Computed values

compound; case; theory; remark; dissociation energy at 0 K [eV]
gas-phase dissociation GeCl3(dmae)⁺ (rearranged) → GeCl2(dmae)⁺ + Cl; dmae: 2-dimethylaminoethoxo; ωB97M-V//ωB97X-D3(BJ); not checked against measurements; 1.62
the gas-phase dissociation CHClBr2⁺ (rearranged) → CHClBr⁺ + Br; -; ωB97M-V//ωB97X-D3(BJ); not checked against measurements; 0.44
the gas-phase dissociation GeMe2(OMe)⁺ → GeMe2 + OCH3⁺ (rearranged); -; ωB97M-V//ωB97X-D3(BJ); "not checked against measurements; a structure keeps a stray imaginary mode"; 3.44
gas-phase dissociation Al(tBu)Cl2⁻ → Al(tBu)Cl + Cl⁻; -; ωB97M-V//ωB97X-D3(BJ); not checked against measurements; 2.38
gas-phase dissociation SiMe(NH2)3⁺ → Si(NH2)3 + CH3⁺; -; ωB97M-V//ωB97X-D3(BJ); not checked against measurements; 5.35
gas-phase dissociation SiEt(NMe2)⁺ → SiEt + NMe2⁺; -; ωB97M-V//ωB97X-D3(BJ); "not checked against measurements; a ground state's spin is unsure; the ion is taken intact, though it has a lower isomer"; 5.36
gas-phase dissociation AlMe2(OSiH3)⁻ → AlMe(OSiH3)⁻ + CH3; -; ωB97M-V//ωB97X-D3(BJ); not checked against measurements; 2.31
gas-phase dissociation ZrCpCl3⁺ → ZrCpCl2⁺ + Cl; -; ωB97M-V//ωB97X-D3(BJ); not checked against measurements; 2.29